First-principles data

Within r2SCAN meta-GGA, Fe4 Nb1 Sn1 [F4̄3m] (remark: metallic, and in good metals electrons carry most of the heat) is found to have a bulk/shear modulus ratio of 1.92, a compressional wave velocity of 5.65 km s⁻¹, a speed of sound (transverse waves) of 3.13 km s⁻¹, a Debye-averaged speed of sound of 3.49 km s⁻¹, a θD of 430 K and a κ_min of 1.1 W/m·K.
La4 Sb5 Y1 [I4/m] was studied in r²SCAN+rVV10 (remark: metallic, and in good metals electrons carry most of the heat), where its bulk/shear modulus ratio equals 1.72, its compressional wave velocity equals 4.11 km s⁻¹, its speed of sound (transverse waves) equals 2.35 km s⁻¹, its Debye-averaged speed of sound equals 2.62 km s⁻¹, its θD equals 241 K and its κ_min equals 0.47 W/m·K.
La6SbSe3S2 [C2/m] was studied in r²SCAN+rVV10 (remark: metallic, and in good metals electrons carry most of the heat), where its bulk/shear modulus ratio equals 1.93, its compressional wave velocity equals 4.52 km s⁻¹, its speed of sound (transverse waves) equals 2.50 km s⁻¹, its Debye-averaged speed of sound equals 2.79 km s⁻¹, its θD equals 272 K and its κ_min equals 0.57 W/m·K.
Within r2SCAN meta-GGA, La5CuPb3 [P63/mcm] (remark: metallic, and in good metals electrons carry most of the heat) is found to have a bulk/shear modulus ratio of 2.05, a compressional wave velocity of 3.19 km s⁻¹, a speed of sound (transverse waves) of 1.74 km s⁻¹, a Debye-averaged speed of sound of 1.94 km s⁻¹, a θD of 181 K and a κ_min of 0.37 W/m·K.